DFT (PBE) run on ReS8Ta3 (No. 187), pressurized to 1.5 GPa finished: net moment = 0.00 μB/atom
MACE-MPA-0+D3(BJ) (machine-learned potential) run on ordered Hf0.5Zr0.5O2 (No. 11), shear strain of +3.38% between the [001] and [010] directions finished: energy relative to the unstrained cell = 2.532 meV/atom, shear stress = 2.083 GPa
hybrid DFT (HSE06) run on MgNaSb (No. 129) finished: computed band gap = 1.62 eV
PET-OMat-S+D3(BJ) (machine-learned potential) run on Sn3Ge3N8 (Imm2) (remark: without LO-TO splitting) finished: top optical phonon = 805 cm-1
DFT (PBE) run on Ta3W (No. 123) finished: bulk modulus = 219 GPa
DFT (r2SCAN) run on Ba2FeO5Sc (No. 74) finished: net moment = 0.00 μB/atom
RPBE run on Hf2N4NbTi (No. 47), (100) biaxial strain, ε = +2% finished: computed band gap = 0.00 eV
GW (G0W0@PBE) run on Al2NbO8Ta (No. 8) finished: computed smallest direct gap = 5.919 eV
DFT (r2SCAN) run on Al2PSb (Cm) finished: density of states within about 0.2 eV of the Fermi level = 0.333 states/eV per atom
DFT (PBEsol) run on Se4TaTl3 (No. 217), lattice fixed to that of Tl3VSe4 finished: hole mass (harmonic mean over directions) = 0.654 m_e
DFT (PBEsol) run on Ge3N8Zr3 (No. 146), (0001) biaxial strain, ε = -1% finished: mean electron mass = 1.84 m_e
DFT (PBE) run on Al3PAsSb (P3m1) finished: hole mass (harmonic mean over directions) = 0.241 m_e
hybrid DFT (HSE06) run on Cd2IP (No. 156) finished: computed band gap = 0.77 eV
DFT (PBE) run on MgS2SeZn2 (No. 156), pressurized to 2 GPa finished: volume = 21.6 Å³/atom
PBE+D3(BJ) run on Mo2Re2S7Se (No. 156), (0001) biaxial strain, ε = +4.5% finished: density of states within about 0.4 eV of the Fermi level = 0.462 states/eV per atom, energy relative to the unstrained cell = 35.99 meV/atom, mean in-plane stress, positive in tension = 7.181 GPa
DFT (PBEsol) run on NiPtSi2 (No. 31) finished: volume = 13.4 Å³/atom